crystal  theory  remark  result
a-Si$_{0.8}$Nd$_{0.2}$O$_{1.9}$/GaN  r2SCAN with hybrid band edges  a learned potential made the glass; this method failed a lab check: barrier for electrons; 4f levels left out  conduction band offset (CBO, Si$_{0.8}$Nd$_{0.2}$O$_{1.9}$ relative to GaN) 3.466 eV
a-Hf$_{0.7}$Ta$_{0.3}$O$_{2.15}$/SiGe$_{3}$  r2SCAN with hybrid band edges  a learned potential made the glass; this method failed its lab check  conduction band offset (CBO, Hf$_{0.7}$Ta$_{0.3}$O$_{2.15}$ relative to SiGe$_{3}$) 1.61 eV; valence band offset (VBO, barrier for holes) 3.33 eV
ZrH/Si (001) metal-semiconductor junction  r2SCAN with HSE06 band edges  this method failed its lab check  n-type Schottky barrier 0.28 eV; p-type Schottky barrier 0.84 eV
MnPt (101) (P4/mmm) on a MoS$_{2}$ (0001) (P6$_{3}$/mmc) substrate  r2SCAN+rVV10 with HSE06 band edges  this method failed a lab check: a barrier's change between two metals on one substrate  n-type Schottky barrier 0.63 eV; p-type Schottky barrier 0.82 eV
Ru$_{2}$Si/GaSb (110) metal-semiconductor junction  r2SCAN with HSE06 band edges  this method failed a lab check: a barrier's change between two contacts on one III–V crystal; this method failed a lab check: a barrier's change between two nitrides or other such compounds on Si or Ge  n-type Schottky barrier 0.23 eV; p-type Schottky barrier 0.31 eV
NiGe/CdSe (0001) metal-semiconductor junction  r2SCAN with HSE06 band edges  this method failed a lab check: a barrier's change between two contacts on one III–V crystal; this method failed a lab check: a barrier's change between two nitrides or other such compounds on Si or Ge  n-type Schottky barrier -0.01 eV; p-type Schottky barrier 1.43 eV
LaGa$_{2}$/AlSb (001) metal-semiconductor junction  r2SCAN with HSE06 band edges  this method failed its lab check  n-type Schottky barrier 0.62 eV; p-type Schottky barrier 0.95 eV
Zr/Ga$_{2}$AsP (001) metal-semiconductor junction  r2SCAN with HSE06 band edges  this method failed a lab check: a barrier's change between two contacts on one III–V crystal; this method failed a lab check: a barrier's change between two nitrides or other such compounds on Si or Ge  n-type Schottky barrier 0.66 eV; p-type Schottky barrier 1.14 eV